First-principles data

Task: estimate the CCSD(T)//ωB97X-D3(BJ) result for Br⁺ fragment ion production via e⁻ + CHFBr2 → CHFBr + Br⁺ + 2e⁻ in the gas phase.
Answer: thermochemical threshold energy at 0 K 14.42 eV

Task: estimate the B2GP-PLYP-D3(BJ)//ωB97X-D3(BJ) result for the gas-phase ion-pair formation e⁻ + RhCp(CO)(N2) → Rh(CO)(N2)⁺ + Cp⁻ + e⁻ (remark: not checked against measurements).
Answer: thermochemical threshold energy at 0 K 9.51 eV

Task: estimate the PBE0-D3(BJ)//ωB97X-D3(BJ) result for the gas-phase dissociative ionization e⁻ + AlCl(NHMe) → Al(NHMe) + Cl⁺ + 2 e⁻ (remark: not checked against measurements).
Answer: thermochemical threshold energy at 0 K 16.43 eV

Task: estimate the CCSD(T)//ωB97X-D3(BJ) result for the gas-phase dissociative electron attachment e⁻ + COBr2 → COBr + Br⁻ (remark: not checked against measurements).
Answer: thermochemical threshold energy at 0 K -0.95 eV

Task: estimate the PBE0-D3(BJ)//ωB97X-D3(BJ) result for gas-phase negative ion formation via e⁻ + CrO2Cl → CrO2 + Cl⁻ (remark: not checked against measurements; the double hybrid and the other functionals disagree).
Answer: thermochemical threshold energy at 0 K 0.01 eV

Task: estimate the CCSD(T)//ωB97X-D3(BJ) result for dissociative electron ionisation of an isolated AlCl(NH3) molecule into Al(NH3)⁺, atomic chlorine and 2 outgoing electrons (remark: not checked against measurements).
Answer: thermochemical threshold energy at 0 K 10.08 eV

Task: estimate the CCSD(T)//ωB97X-D3(BJ) result for the gas-phase dissociative ionization e⁻ + Hf(NH2)4 → Hf(NH2)3 + NH2⁺ + 2 e⁻ (remark: not checked against measurements).
Answer: thermochemical threshold energy at 0 K 15.67 eV

Q: What does CCSD(T)//ωB97X-D3(BJ) give for gas-phase negative ion formation via e⁻ + AlHCl2 → AlHCl + Cl⁻ (remark: not checked against measurements)?
A: The thermochemical threshold energy at 0 K is 1.54 eV.